## MgHgS2 in Pmc21, (010) surface, 21.0 Å film
rSCAN results
IP: 6.52 eV

## AuAgIn4 in P4/mmm, Li substituting for Ag, 1 in 4
HSE06 hybrid DFT results
substitution energy E_sub: -0.10 eV

## intermetallic CrPd₆Zn in Pmmm, Au replacing Pd (next to 2 Cr, 8 Pd and 2 Zn), substitution level 1/24
GGA-PBEsol results
substitution energy E_sub: 0.03 eV

## Pd6SiSb2 in P-62m
r2SCAN meta-GGA results
computed bandgap: 0.00 eV